DFT results

CoFe (space group R-3m)
functional: r2SCAN+rVV10
electronic DOS in a window of about ±0.2 eV centered on the Fermi energy: 0.790 states/eV per atom
avg. Fermi velocity v$_F$: 3.486 10⁵ m/s
spin polarization P close to the Fermi level: -67.22 %
maximum atom-resolved spin moment: 2.862 μ_B
experiment: CoFe (Pm-3m): ordered moment 2.9 μB (for Fe, ordered alloy, neutron diffraction and magnetometer)